* MgO in Fm-3m, N on O's site next to N on O's site, charge +2, spin 1, about D2h symmetry, nucleus: Mg with 4 O at 1.91 to 2.17 Å and 2 N at 2.01 to 2.03 Å, 2.01 Å from the atom with the most spin, mean of 2 alike: HSE06 quadrupole coupling eQVzz/h of ²⁵Mg 10.6 MHz, field-gradient asymmetry η 0.24, net spin on the atom (in its Voronoi cell) 0.034 electrons, net s spin on the atom (in its PAW sphere) -0.003 electrons, net p spin on the atom (in its PAW sphere) 0.003 electrons, net d spin on the atom (in its PAW sphere) 0.009 electrons